r2SCAN+rVV10 gives Mo(CO)6 adsorbed on a full inhibitor layer of butanoic acid (bound by nPrCOOH → C4H7O* + O* + ½ H2; 3.9 per nm²), less one molecule per cell, on bare Mo(110) (1.54 nm² cell) (remark: not checked against measurements; it binds more strongly between the inhibitors) an adsorption energy of the intact molecule, negative when bound of -0.93 eV.
rev-vdW-DF2//r2SCAN+rVV10 gives butylphosphonic acid adsorbed on hydroxylated m-ZrO2(-111) surface (4.5 bridging OH/nm²) (1.33 nm² supercell) (remark: not checked against measurements; includes a rearrangement of the surface) an adsorption energy of the intact molecule, negative when bound of -2.23 eV.
optB88-vdW//r2SCAN+rVV10 gives bis(cyclopentadienyl)dihydridomolybdenum adsorbed on AlN(0001), with NH2 on three in four of the top Al atoms and NH3 on the rest (1.00 nm² cell) (remark: not checked against measurements; the polar slab has an unscreened field) an adsorption energy of the intact molecule, negative when bound of -0.80 eV.
r2SCAN+rVV10 predicts that MoO2Cl2 adsorbed on a full inhibitor layer of butanethiol (bound by BuSH → C4H9S* + H*; 0.8 per nm²) on unpassivated a-HfO2 slab without adsorbates (1.19 nm² supercell) (remark: not checked against measurements; one patch of a glass that a learned potential made) has an adsorption energy of the intact molecule, negative when bound of -2.51 eV.
optB88-vdW//r2SCAN+rVV10 predicts that MoCl5 adsorbed on a full inhibitor layer of 3-hexyne (bound by hexyne + H* → C6H11*; 2.7 per nm²), less one molecule per cell, on amorphous MoO3, OH coverage 4.1 nm⁻² (native MoOx model) (1.46 nm² supercell) (remark: not checked against measurements; one patch of a glass that a learned potential made) has an adsorption energy of the intact molecule, negative when bound of -1.05 eV.
optB88-vdW//r2SCAN+rVV10 predicts that tetrakis(dimethylamido)titanium adsorbed on a full inhibitor layer of acetic acid (bound by AcOH + OH* → C2H3O2* + H2O; 3.4 per nm²), less one molecule per cell, on amorphous SiO2 with 4.1×10¹⁴ OH/cm² (1.45 nm² supercell) (remark: not checked against measurements; one patch of a glass that a learned potential made; the slab has a lower form) has an adsorption energy of the intact molecule, negative when bound of -1.09 eV.
HSE06-D3(BJ)//r2SCAN+rVV10 predicts that MoO2Cl2 adsorbed on a full inhibitor layer of hexanethiol (bound by HexSH + OH* → C6H13S* + H2O; 4.5 per nm²), less one molecule per cell, on amorphous Al2O3 with 7.2×10¹⁴ OH/cm² (1.11 nm² supercell) (remark: not checked against measurements; includes a rearrangement of the surface; one patch of a glass that a learned potential made; the slab has a lower form) has an adsorption energy of the intact molecule, negative when bound of -0.66 eV.
rev-vdW-DF2//r2SCAN+rVV10 predicts that MoCl5 adsorbed on a full inhibitor layer of butanethiol (bound by BuSH + OH* → C4H9S* + H2O; 2.7 per nm²) on amorphous TiO2 with 4.1 OH per nm² (1.46 nm² cell) (remark: not checked against measurements; one patch of a glass that a learned potential made) has an adsorption energy of the intact molecule, negative when bound of -1.45 eV.
optB88-vdW//r2SCAN+rVV10 gives (cyclopentadienyl)tris(dimethylamido)hafnium adsorbed on a full inhibitor layer of butanethiol (bound by BuSH → C4H9S* + ½ H2; 6.1 per nm²) on clean Cu(111) (1.48 nm² supercell) (remark: not checked against measurements) an adsorption energy of the intact molecule, negative when bound of -0.72 eV.
r2SCAN+rVV10 predicts that bis(tert-butylimido)bis(dimethylamido)molybdenum adsorbed on a full inhibitor layer of butanal (bound by butanal → C4H7O* + ½ H2; 5.6 per nm²) on bare TiN(100) (1.78 nm² cell) (remark: not checked against measurements; its electronic state is in doubt) has an adsorption energy of the intact molecule, negative when bound of -0.67 eV.
HSE06-D3(BJ)//r2SCAN+rVV10 predicts that HfCl4 adsorbed on a full inhibitor layer of butanethiol (bound by BuSH + OH* → C4H9S* + H2O; 5.6 per nm²), less one molecule per cell, on Cu2O(100) with 5.6 bridging OH per nm² (a model of copper's native oxide) (1.43 nm² cell) (remark: not checked against measurements) has an adsorption energy of the intact molecule, negative when bound of -0.49 eV.
optB88-vdW//r2SCAN+rVV10 gives bis(cyclopentadienyl)dimethylhafnium adsorbed on a full inhibitor layer of aniline (bound by aniline → C6H6N* + ½ H2; 2.0 per nm²), less one molecule per cell, on clean W(110) (1.48 nm² supercell) (remark: not checked against measurements) an adsorption energy of the intact molecule, negative when bound of -1.43 eV.